Computed values

[r²SCAN+rVV10] As5Se8 [F-43m, no. 216]: Fermi-level DOS projected onto As 4s orbitals (per eV per As atom) = 0.13, Fermi-level DOS projected onto As 4p orbitals (per eV per As atom) = 0.074, Fermi-level DOS projected onto Se 4p orbitals (per eV per Se atom) = 0.30
[r²SCAN] Ba2MgIn [Fm-3m]: Fermi-level DOS projected onto Ba 5d orbitals (per eV per Ba atom) = 0.69, Fermi-level DOS projected onto In 5s orbitals (per eV per In atom) = 0.038, Fermi-level DOS projected onto In 5p orbitals (per eV per In atom) = 1.80
[r²SCAN] NiPt3Sn [Pnma, no. 62]: Fermi-level DOS projected onto Ni 3d orbitals (per eV per Ni atom) = 1.22, Fermi-level DOS projected onto Pt 5d orbitals (per eV per Pt atom) = 0.43, Fermi-level DOS projected onto Sn 5s orbitals (per eV per Sn atom) = 0.059, Fermi-level DOS projected onto Sn 5p orbitals (per eV per Sn atom) = 0.21
[r²SCAN] Ba3Au4Zn2 [C2/m, no. 12]: Fermi-level DOS projected onto Ba 5d orbitals (per eV per Ba atom) = 1.00, Fermi-level DOS projected onto Au 5d orbitals (per eV per Au atom) = 0.054, Fermi-level DOS projected onto Zn 3d orbitals (per eV per Zn atom) = 0.006
[r²SCAN] HfGeS [P4/nmm, no. 129]: Fermi-level DOS projected onto Hf 5d orbitals (per eV per Hf atom) = 0.25, Fermi-level DOS projected onto Ge 4s orbitals (per eV per Ge atom) = 0.027, Fermi-level DOS projected onto Ge 4p orbitals (per eV per Ge atom) = 0.053, Fermi-level DOS projected onto S 3p orbitals (per eV per S atom) = 0.029
[r²SCAN] Y2MgInN [P4/mmm, no. 123]: Fermi-level DOS projected onto Y 4d orbitals (per eV per Y atom) = 0.13, Fermi-level DOS projected onto In 5s orbitals (per eV per In atom) = 0.001, Fermi-level DOS projected onto In 5p orbitals (per eV per In atom) = 0.040, Fermi-level DOS projected onto N 2p orbitals (per eV per N atom) = 0.007
[r²SCAN] Pt5Cu4Zn [P4/mmm, no. 123]: Fermi-level DOS projected onto Pt 5d orbitals (per eV per Pt atom) = 0.57, Fermi-level DOS projected onto Cu 3d orbitals (per eV per Cu atom) = 0.35, Fermi-level DOS projected onto Zn 3d orbitals (per eV per Zn atom) = 0.010
[r²SCAN+rVV10] LaSnOSe2 [P4/nmm, no. 129]: Fermi-level DOS projected onto La 5d orbitals (per eV per La atom) = 0.014, Fermi-level DOS projected onto La 4f orbitals (per eV per La atom) = 0.004, Fermi-level DOS projected onto Sn 5s orbitals (per eV per Sn atom) = 0.19, Fermi-level DOS projected onto Sn 5p orbitals (per eV per Sn atom) = 0.14, Fermi-level DOS projected onto O 2p orbitals (per eV per O atom) = 0.018, Fermi-level DOS projected onto Se 4p orbitals (per eV per Se atom) = 0.21
[r²SCAN] IrPtZn2 [P4/mmm, no. 123]: Fermi-level DOS projected onto Ir 5d orbitals (per eV per Ir atom) = 0.40, Fermi-level DOS projected onto Pt 5d orbitals (per eV per Pt atom) = 0.21, Fermi-level DOS projected onto Zn 3d orbitals (per eV per Zn atom) = 0.014
[r²SCAN] Sr3Ga4Al2 [P-6m2]: Fermi-level DOS projected onto Sr 4d orbitals (per eV per Sr atom) = 0.41, Fermi-level DOS projected onto Ga 4s orbitals (per eV per Ga atom) = 0.005, Fermi-level DOS projected onto Ga 4p orbitals (per eV per Ga atom) = 0.38, Fermi-level DOS projected onto Al 3p orbitals (per eV per Al atom) = 0.43
[r²SCAN] VMnIr6 [P4/mmm, no. 123]: Fermi-level DOS projected onto V 3d orbitals (per eV per V atom) = 0.56, Fermi-level DOS projected onto Mn 3d orbitals (per eV per Mn atom) = 0.60, Fermi-level DOS projected onto Ir 5d orbitals (per eV per Ir atom) = 0.71
[r²SCAN] Sc6Au2CO [Fm-3m, no. 225]: Fermi-level DOS projected onto Sc 3d orbitals (per eV per Sc atom) = 1.51, Fermi-level DOS projected onto Au 5d orbitals (per eV per Au atom) = 0.12, Fermi-level DOS projected onto C 2p orbitals (per eV per C atom) = 0.035, Fermi-level DOS projected onto O 2p orbitals (per eV per O atom) = 0.016
[r²SCAN] Zr2Al3Si2 [C2/m]: Fermi-level DOS projected onto Zr 4d orbitals (per eV per Zr atom) = 0.74, Fermi-level DOS projected onto Al 3p orbitals (per eV per Al atom) = 0.16, Fermi-level DOS projected onto Si 3p orbitals (per eV per Si atom) = 0.12
[r²SCAN] MgTiIn2 [P4/mmm, no. 123]: Fermi-level DOS projected onto Ti 3d orbitals (per eV per Ti atom) = 0.55, Fermi-level DOS projected onto In 5s orbitals (per eV per In atom) = 0.016, Fermi-level DOS projected onto In 5p orbitals (per eV per In atom) = 0.13
[r²SCAN] NbRh4Al5 [P4/mmm, no. 123]: Fermi-level DOS projected onto Nb 4d orbitals (per eV per Nb atom) = 0.73, Fermi-level DOS projected onto Rh 4d orbitals (per eV per Rh atom) = 0.30, Fermi-level DOS projected onto Al 3p orbitals (per eV per Al atom) = 0.13
[r²SCAN] SrNi2Si [Pmmn, no. 59]: Fermi-level DOS projected onto Sr 4d orbitals (per eV per Sr atom) = 0.22, Fermi-level DOS projected onto Ni 3d orbitals (per eV per Ni atom) = 0.32, Fermi-level DOS projected onto Si 3p orbitals (per eV per Si atom) = 0.25
[r²SCAN] rock salt holmium monoselenide: Fermi-level DOS projected onto Ho 5d orbitals (per eV per Ho atom) = 0.76, Fermi-level DOS projected onto Se 4p orbitals (per eV per Se atom) = 0.078
[r²SCAN+rVV10] BaSrAu2Sb2 [P-3m1, no. 164]: Fermi-level DOS projected onto Ba 5d orbitals (per eV per Ba atom) = 0.016, Fermi-level DOS projected onto Sr 4d orbitals (per eV per Sr atom) = 0.011, Fermi-level DOS projected onto Au 5d orbitals (per eV per Au atom) = 0.011, Fermi-level DOS projected onto Sb 5s orbitals (per eV per Sb atom) = 0.006, Fermi-level DOS projected onto Sb 5p orbitals (per eV per Sb atom) = 0.044
[r²SCAN] Sr2MnO3S [P4/nmm, no. 129]: Fermi-level DOS projected onto Sr 4d orbitals (per eV per Sr atom) = 0.017, Fermi-level DOS projected onto Mn 3d orbitals (per eV per Mn atom) = 0.26, Fermi-level DOS projected onto O 2p orbitals (per eV per O atom) = 0.033, Fermi-level DOS projected onto S 3p orbitals (per eV per S atom) = 0.53
[r²SCAN+rVV10] Sr2RhIrGe2 [Ibam, no. 72]: Fermi-level DOS projected onto Sr 4d orbitals (per eV per Sr atom) = 0.58, Fermi-level DOS projected onto Rh 4d orbitals (per eV per Rh atom) = 0.32, Fermi-level DOS projected onto Ir 5d orbitals (per eV per Ir atom) = 0.32, Fermi-level DOS projected onto Ge 4s orbitals (per eV per Ge atom) = 0.054, Fermi-level DOS projected onto Ge 4p orbitals (per eV per Ge atom) = 0.25
[r²SCAN] Mn6Ni16As7 [Fm-3m, no. 225]: Fermi-level DOS projected onto Mn 3d orbitals (per eV per Mn atom) = 0.29, Fermi-level DOS projected onto Ni 3d orbitals (per eV per Ni atom) = 0.45, Fermi-level DOS projected onto As 4s orbitals (per eV per As atom) = 0.030, Fermi-level DOS projected onto As 4p orbitals (per eV per As atom) = 0.22
[r²SCAN] MgIrGa3 [P21/m]: Fermi-level DOS projected onto Ir 5d orbitals (per eV per Ir atom) = 0.39, Fermi-level DOS projected onto Ga 4s orbitals (per eV per Ga atom) = 0.048, Fermi-level DOS projected onto Ga 4p orbitals (per eV per Ga atom) = 0.20
[r²SCAN] Y2AuO2 [I4/mmm]: Fermi-level DOS projected onto Y 4d orbitals (per eV per Y atom) = 0.23, Fermi-level DOS projected onto Au 5d orbitals (per eV per Au atom) = 0.027, Fermi-level DOS projected onto O 2p orbitals (per eV per O atom) = 0.018
[r²SCAN] Sc4MgZnAl2 [R-3m]: Fermi-level DOS projected onto Sc 3d orbitals (per eV per Sc atom) = 1.04, Fermi-level DOS projected onto Zn 3d orbitals (per eV per Zn atom) = 0.021, Fermi-level DOS projected onto Al 3p orbitals (per eV per Al atom) = 0.077